DFT results

## 2H-tungsten diselenide, chlorine–molybdenum defect pair (Cl_Se–Mo_W), 2H polytype, lattice fixed to experiment, defect charge +1, point group Cs
HSE06 results
mean distance from Cl to 2 W neighbours (for the defect's Cl): 2.447 Å